{"formula": "AgLuS2", "sg": "I4_1/amd", "xc": "GGA-PBEsol", "calculated minimum vertical band gap [eV]": 2.398}
{"formula": "Al6MoNiTi", "sg": "P2", "case": "at 7.5 GPa", "xc": "EAM (force field)", "cell volume per atom [Å3/atom]": 15.3}
{"formula": "Cu3Pd3Sb2", "sg": "I-4m2", "case": "on the lattice of Pt3Pd3Sb2", "xc": "GGA-PBEsol", "N(E) within ~0.2 eV of EF [states/eV per atom]": 0.567}
{"formula": "α-quartz silica", "observed": "band gap 9.0 eV (quartz, approximate)", "xc": "HSE06@PBE", "calculated band gap Eg [eV]": 7.87}
{"formula": "ordered Sn0.2Si0.8C", "sg": "P3m1", "xc": "GGA-PBEsol", "reciprocal of the direction-averaged inverse hole effective mass [m_0]": 0.601, "Voigt–Reuss–Hill shear modulus [GPa]": 151.3, "Young's modulus (Voigt–Reuss–Hill average) [GPa]": 361.6, "elastic modulus C11 [GPa]": 424.3, "elastic modulus C12 [GPa]": 98.08}
{"formula": "ordered Si0.5Ge2.5N4", "sg": "Pm", "case": "+1.6% biaxial strain in the (001) plane", "xc": "r²SCAN", "d_max from Si to its first coordination shell [Å]": 1.800, "out-of-plane strain normal to (001) [%]": -1.276}
{"formula": "ordered Sn0.2Ge0.4Si0.4", "sg": "R3m", "case": "-3.6% biaxial strain in the (0001) plane", "xc": "GFN1-xTB (tight binding)", "strain energy per atom [meV/atom]": 21.52, "average in-plane stress (σxx + σyy)/2 (tensile > 0) [GPa]": -3.576}
{"formula": "HfZr2TiO8", "sg": "C222", "case": "-3% biaxial strain in the (001) plane", "xc": "GGA-PBEsol", "remark": "doubtful", "reciprocal of the direction-averaged inverse hole effective mass [m_0]": 2.405}
{"formula": "Cs4F12Fe3Hg", "sg": "R-3m", "xc": "PBE+U", "cell volume per atom [Å3/atom]": 20.2}
{"formula": "AgInSe", "sg": "P4/mmm", "case": "at 15 GPa", "xc": "GGA-PBEsol", "N(E) within ~0.2 eV of EF [states/eV per atom]": 0.342, "average electron speed at the Fermi level [10⁵ m/s]": 8.289}
{"formula": "AgCuIn2Se4", "sg": "Aem2", "xc": "GGA-PBE", "enthalpy of formation [eV per atom]": -0.40}
{"formula": "Al3PAs2", "sg": "P3m1", "xc": "SevenNet-l3i5 (machine-learned potential)", "lowest Γ-point phonon frequency excluding acoustic modes (imaginary reported as negative) [cm^-1]": 68.52}
{"formula": "AlAs4GaIn2", "sg": "P-4m2", "xc": "GGA-PBE", "Voigt–Reuss–Hill shear modulus [GPa]": 30.72, "Young's modulus (Voigt–Reuss–Hill average) [GPa]": 77.60, "elastic modulus C11 [GPa]": 100.9, "elastic modulus C12 [GPa]": 23.18, "elastic modulus C13 [GPa]": 40.20, "elastic modulus C33 [GPa]": 81.84}
{"formula": "Cd3S2Se", "sg": "C2/m", "case": "-2.4% biaxial strain in the (001) plane", "xc": "GGA-PBEsol", "strain energy per atom [meV/atom]": 10.54, "average in-plane stress (σxx + σyy)/2 (tensile > 0) [GPa]": -3.266}
{"formula": "FePdRh2", "sg": "P4mm", "xc": "PET-OMat-S (machine-learned potential)", "K0 [GPa]": 170}
{"formula": "NbOs2Al", "sg": "Fm-3m", "xc": "DFT-LDA", "lowest Γ-point phonon frequency excluding acoustic modes (imaginary reported as negative) [cm^-1]": 190.8}
{"formula": "GeN4Sn2", "sg": "Pm", "xc": "GGA-PBE", "average distance from the Sn site to its 4 nearest neighbors [Å]": 2.050}
{"formula": "Co3GeHf3Si2", "sg": "P-6", "case": "+6.75% shear strain between [11-20] and [0001]", "xc": "GGA-PBEsol", "mean nearest-neighbor separation [Å]": 2.457, "shortest Co–neighbor distance in the first coordination shell [Å]": 2.355, "d_max from Co to its first coordination shell [Å]": 3.159}
{"formula": "Fe2S2Se", "case": "two-dimensional crystal", "xc": "HSE", "remark": "not the ground state", "maximum local spin moment [μ_B]": 1.824}
{"formula": "CuPtW2", "sg": "Pmm2", "case": "on the lattice of W2IrPt", "xc": "GGA-PBEsol", "N(E) within ~0.2 eV of EF [states/eV per atom]": 0.536, "average electron speed at the Fermi level [10⁵ m/s]": 3.938}
{"formula": "half-Heusler ErNiSb", "case": "-2.25% biaxial strain in the (001) plane", "xc": "RPBE", "total magnetic moment per atom [μ_B/atom]": 0.98}
{"formula": "Al12MoTi2W", "sg": "I4/mmm", "case": "at 3 GPa", "xc": "GGA-PBE", "N(E) within ~0.4 eV of EF [states/eV per atom]": 0.327}
{"formula": "Mo3NbS7Se", "sg": "P3m1", "case": "at 4 GPa", "xc": "DFT-LDA", "N(E) within ~0.4 eV of EF [states/eV per atom]": 0.197}
{"formula": "ScBi2FeO6", "sg": "R3", "case": "+2.25% shear strain between [11-20] and [0001]", "xc": "GGA-PBEsol", "remark": "not the ground state", "total magnetic moment per atom [μ_B/atom]": 0.50}